DFT (r2SCAN) gives monoclinic V₆C₅ in C2/m a calculated band gap of 0.00 eV. When V6C5 (phase not stated) is measured, the band gap is 0 eV (metallic, no gap).
hybrid DFT (HSE06) predicts that SrCd₂Sb₂ in P3̄m1 has a calculated band gap of 0.64 eV.
DFT (r2SCAN) predicts that CuSi2BS6 in I-42d has a calculated band gap of 2.22 eV.
r²SCAN+rVV10 gives Ba₂Ag₁₇ in R3̄m a calculated band gap of 0.00 eV.
DFT (r2SCAN) predicts that ordered In₀.₅Al₀.₅N in Pna2₁ has a calculated band gap of 2.04 eV. Experimentally, In0.5Al0.5N (alloy, wurtzite, P63mc) has an optical gap of 2.56 eV (film, sputtered on sapphire, degenerate n-type 10^20-10^21 cm-3, Burstein-Moss shifted).
hybrid DFT (HSE06) predicts that Pb3HgTi4O12 in I4mm has a calculated band gap of 2.81 eV.
hybrid DFT (HSE06) predicts that ordered MoTe₁.₂₅Se₀.₇₅ in Cm has a calculated band gap of 1.33 eV.
hybrid DFT (HSE06) predicts that Li₂HgSiSe₄ in I4̄2m has a calculated band gap of 2.27 eV.
r²SCAN+U gives Pt₂TiO₆ in P3̄1m a calculated band gap of 1.19 eV.
hybrid DFT (HSE06) gives KVMo₂Se₆ in P6̄2m a calculated band gap of 1.42 eV.
DFT (PBEsol) predicts that HfZr2Pd in Cmcm has a calculated band gap of 0.00 eV.
HSEsol gives ZnTa₂O₆ (zinc tantalate) in R3 a calculated band gap of 4.93 eV. When ZnTa2O6 (Pbcn) is measured, the band gap is 4.36 eV.
HSE06+D3 predicts that 2H-chromium disulfide in P6₃/mmc has a calculated band gap of 0.89 eV.
hybrid DFT (HSE06) gives ThZrGe₂NbN₇ in Cmm2 a calculated band gap of 3.15 eV.
hybrid DFT (HSE06) gives Sr₃La₄O₉ in Cc a calculated band gap of 5.34 eV.
hybrid DFT (HSE06) gives CsNa₃Ga₄Sb₁₆ in Pm a calculated band gap of 0.39 eV.